When defect chalcopyrite CdGa2S4 (space group I-4, no. 82) is calculated with r2SCAN, the electrons per atom (filled shells, Cd 4d) is 10, the band centre from the valence band top (filled shells, Cd 4d) is -7.43 eV, the electrons per atom (filled shells, Ga 4s) is 1.0, the band centre from the valence band top (filled shells, Ga 4s) is -7.25 eV, the electrons per atom (filled shells, Ga 4p) is 1.7 and the electrons per atom (filled shells, S 3p) is 4.7. When tetragonal GeRhZn (space group P4/nmm, no. 129) is calculated with r2SCAN, the plasma frequency is 5.56 eV, the rms Fermi velocity is 7.20 ×10⁵ m/s, the resistivity times mean free path is 11.8 ×10⁻¹⁶ Ω m², the lowest plasma frequency is 4.19 eV, the highest plasma frequency is 6.13 eV and the resistivity times mean free path along best axis is 9.69 ×10⁻¹⁶ Ω m². When monoclinic MoTa2Te6 (space group C2/m, no. 12) is calculated with r2SCAN+rVV10, the permittivity at 633 nm (ε1) is 14 and the permittivity at 633 nm (ε2) is 8.9. We ran r2SCAN+U+rVV10 on tetragonal Cl6H8MnN2 (space group I4/m, no. 87) and found that its nearest neighbours (N–H) is 1.03 Å and its nearest neighbours (Mn–Cl) is 2.28 Å. We ran r2SCAN on cubic Mo3V (space group Fm-3m, no. 225) and found that its nearest neighbours (Mo–Mo) is 2.69 Å and its nearest neighbours (V–Mo) is 2.69 Å. When Ruddlesden-Popper Ca3O7Ru2 is calculated with r2SCAN, the mean Bader basin volume (Ca) is 11.6 Å³, the mean Bader basin volume (Ru) is 10.5 Å³ and the mean Bader basin volume (O) is 12.7 Å³. We ran r2SCAN on orthorhombic Ga6HfTi5 (space group Immm, no. 71) and found that its unscreened plasma energy of free electrons is 4.98 eV, its least unscreened plasma energy over polarisations is 4.39 eV, its lowest plasmon is 15.82 eV, its sunlight absorbed by an opaque piece is 46 %, its daylight through a 10 nm film is 28 % and its width of hyperbolic range is 0.00 eV. When GaCl4 (space group C2/m) is calculated with r2SCAN+rVV10, the distance to the next valence band is 0.21 eV.